Calculated properties

Compound; Space group; Case; Theory; Remark; m_e* [m_0]
rhombohedral BaB2ZrO6; R-3; ε_biax = -2% in the (0001) plane; optB88-vdW; doubtful; 1.73